Calculated properties

LDA against the same mixture relaxed again predicts that Zr4CuP [P4/mcc] (compare: mixture) has an E(compound) − E(competing-phase mixture) in DFT-LDA of 63 meV per atom.

LDA against the same mixture relaxed again gives ScBC [P6_3/mmc] (compare: mixture) an E(compound) − E(competing-phase mixture) in DFT-LDA of -67 meV per atom.

LDA against the same mixture relaxed again gives MgHfPd [P4/nmm] (compare: mixture) an E(compound) − E(competing-phase mixture) in DFT-LDA of -14 meV per atom.

LDA against the same mixture relaxed again predicts that V3PN [Cmcm] (compare: mixture) has an E(compound) − E(competing-phase mixture) in DFT-LDA of 1 meV per atom.

LDA against the same mixture relaxed again gives RhCu2Ga7 [P4/mnc] (compare: mixture) an E(compound) − E(competing-phase mixture) in DFT-LDA of 20 meV per atom.

LDA against the same mixture relaxed again predicts that cobalt ludwigite (Co3O2(BO3)) (compare: mixture) has an E(compound) − E(competing-phase mixture) in DFT-LDA of 60 meV per atom.

LDA against the same mixture relaxed again gives Ni4Al [I4/m] (compare: mixture) an E(compound) − E(competing-phase mixture) in DFT-LDA of 25 meV per atom.

LDA against the same mixture relaxed again predicts that Ca3Pt7Si4 [C2/m] (compare: mixture) has an E(compound) − E(competing-phase mixture) in DFT-LDA of 10 meV per atom.

LDA against the same mixture relaxed again predicts that Gd2GaSbO7 [Imma] (compare: mixture) has an E(compound) − E(competing-phase mixture) in DFT-LDA of -6 meV per atom.

LDA against the same mixture relaxed again gives Zr4SiC3 [P6_3/mmc] (compare: mixture) an E(compound) − E(competing-phase mixture) in DFT-LDA of 44 meV per atom.